Simulation summary

## intermetallic Sr4RhAu in P4/mmm
DFT-r2SCAN results
shear modulus μ: 11.4 GPa
E-modulus: 30.6 GPa
Poisson's ratio: 0.34
crystal density: 5.24 g/cm3
B: 31.2 GPa
Ranganathan–Ostoja-Starzewski anisotropy index: 5.6